Computed values

formula, case, method, remark, result
"MgZnO₂:H (space group Pmc2₁) with H substituting 3.12% of O, [H_O] = 1.3×10²¹ cm⁻³", "ordered alloy, periodic array of neutral dopants, site beside 2 Mg and 2 Zn, at the undoped r2SCAN lattice, site symmetry m, no spin-orbit coupling", r²SCAN, "the same calculation in HSE06 missed its lab check; another form is close in energy, and other methods may prefer it; the Fermi level is uncertain", Fermi level above the valence band edge 3.664 eV; rise of the absorption edge 1.019 eV
InN (space group P63mc) doped with 2.0×10²¹ cm⁻³ Si (6.25% of the In sublattice), "neutral dopants arranged periodically, fixed undoped r2SCAN cell, without spin-orbit interaction", HSE06 on r2SCAN geometries, this method missed its lab check, Fermi level above the valence band edge 2.498 eV; rise of the absorption edge 2.117 eV; optical effective mass of the electrons 0.553 m_e; unscreened plasma energy 2.24 eV
"Te-doped InN (P63mc, 2.78% of N sites substituted, 8.9×10²⁰ cm⁻³)", "neutral dopants arranged periodically, fixed undoped r2SCAN cell, without spin-orbit interaction", r²SCAN, the same calculation in HSE06 missed its lab check, Fermi level above the valence band edge 1.615 eV; rise of the absorption edge 1.706 eV; optical effective mass of the electrons 0.428 m_e; unscreened plasma energy 1.69 eV
Zn-site-doped ZnTe (F-43m) with 5.6×10²⁰ Al atoms per cm³ (3.12% of that sublattice), "neutral dopant repeated periodically, cell clamped at the dopant-free r2SCAN+rVV10 lattice, SO coupling ignored", TASK on r2SCAN geometries, the same calculation in HSE06 missed its lab check; the sampled k-points may miss some valleys, Fermi level above the valence band edge 3.077 eV; rise of the absorption edge 0.492 eV; optical effective mass of the electrons 0.275 m_e; unscreened plasma energy 1.67 eV